LDA predicts that As₃GaIn₃P (R3m, rhombohedral) has a volume of 25.4 Å³/atom.